single Mo atom adsorbed on the Rh(111) surface at a biaxial tensile strain of 1.5% by DFT-PBEsol (remark: the same calculation in r2SCAN+rVV10 missed its lab check on metal adatoms) => ΔE_ads from the free atom (negative = exothermic) -5.846 eV